Computed values

[learned potential, on a structure that it relaxed and DFT didn't] MnP-type nickel monogermanide(011) surface: MLIP adsorption energy of H (MLIP-relaxed structure, no DFT relaxation) = -0.22 eV, MLIP adsorption energy of O (MLIP-relaxed structure, no DFT relaxation) = 0.62 eV, hydrogen adsorption energy minus oxygen adsorption energy from a machine-learning force field (MLFF), on an MLFF-optimised structure not optimised by DFT = -0.84 eV
[learned potential, on a structure that it relaxed and DFT didn't] Nb2TcRhAs2 (space group P21/m), (10-1) surface: MLIP adsorption energy of H (MLIP-relaxed structure, no DFT relaxation) = -0.66 eV, MLIP adsorption energy of N (MLIP-relaxed structure, no DFT relaxation) = -1.13 eV, MLIP adsorption energy of O (MLIP-relaxed structure, no DFT relaxation) = -1.20 eV
[learned potential, on a structure that it relaxed and DFT didn't] LaCuBi2(001) surface (space group P4/nmm, No. 129): MLIP adsorption energy of H (MLIP-relaxed structure, no DFT relaxation) = 0.10 eV, adsorption energy of CH3 predicted by a machine-learned interatomic potential on its own optimized structure, with no DFT optimization = 0.93 eV, machine-learning force field (MLFF) ΔE_ads(H) − ΔE_ads(CH3) after MLFF relaxation with no DFT refinement = -0.82 eV
[learned potential, on a structure that it relaxed and DFT didn't] LaCu2P2 (space group I4/mmm), (103) surface: MLIP adsorption energy of H (MLIP-relaxed structure, no DFT relaxation) = -0.50 eV, adsorption energy of CH3 predicted by a machine-learned interatomic potential on its own optimized structure, with no DFT optimization = 0.17 eV, machine-learning force field (MLFF) ΔE_ads(H) − ΔE_ads(CH3) after MLFF relaxation with no DFT refinement = -0.67 eV
[learned potential, on a structure that it relaxed and DFT didn't] YCuAs2(102) surface (space group P4/nmm, No. 129): MLIP adsorption energy of H (MLIP-relaxed structure, no DFT relaxation) = -0.19 eV, adsorption energy of CH3 predicted by a machine-learned interatomic potential on its own optimized structure, with no DFT optimization = 0.39 eV, machine-learning force field (MLFF) ΔE_ads(H) − ΔE_ads(CH3) after MLFF relaxation with no DFT refinement = -0.57 eV
[learned potential, on a structure that it relaxed and DFT didn't] NbCu2P2 (space group P-3m1), (01-11) surface: MLIP adsorption energy of H (MLIP-relaxed structure, no DFT relaxation) = 0.28 eV, adsorption energy of CH3 predicted by a machine-learned interatomic potential on its own optimized structure, with no DFT optimization = 0.78 eV, machine-learning force field (MLFF) ΔE_ads(H) − ΔE_ads(CH3) after MLFF relaxation with no DFT refinement = -0.51 eV
[learned potential, on a structure that it relaxed and DFT didn't] MnP-type iridium monosilicide(011) surface: MLIP adsorption energy of H (MLIP-relaxed structure, no DFT relaxation) = -0.49 eV, MLIP adsorption energy of O (MLIP-relaxed structure, no DFT relaxation) = 0.37 eV, hydrogen adsorption energy minus oxygen adsorption energy from a machine-learning force field (MLFF), on an MLFF-optimised structure not optimised by DFT = -0.86 eV
[learned potential, on a structure that it relaxed and DFT didn't] MnP-type PtGe (space group Pnma), (011) surface: MLIP adsorption energy of H (MLIP-relaxed structure, no DFT relaxation) = -0.25 eV, MLIP adsorption energy of O (MLIP-relaxed structure, no DFT relaxation) = 1.19 eV, hydrogen adsorption energy minus oxygen adsorption energy from a machine-learning force field (MLFF), on an MLFF-optimised structure not optimised by DFT = -1.44 eV
[learned potential, on a structure that it relaxed and DFT didn't] TiCr4Ge3(101) surface (space group I4/mcm, No. 140): MLIP adsorption energy of H (MLIP-relaxed structure, no DFT relaxation) = -0.85 eV, MLIP adsorption energy of N (MLIP-relaxed structure, no DFT relaxation) = -1.49 eV, hydrogen adsorption energy minus nitrogen adsorption energy from a machine-learning force field (MLFF), on an MLFF-optimised structure not optimised by DFT = 0.63 eV
[learned potential, on a structure that it relaxed and DFT didn't] RuSb(011) surface (space group Pnma, No. 62): MLIP adsorption energy of H (MLIP-relaxed structure, no DFT relaxation) = -0.51 eV, MLIP adsorption energy of O (MLIP-relaxed structure, no DFT relaxation) = 0.99 eV, hydrogen adsorption energy minus oxygen adsorption energy from a machine-learning force field (MLFF), on an MLFF-optimised structure not optimised by DFT = -1.51 eV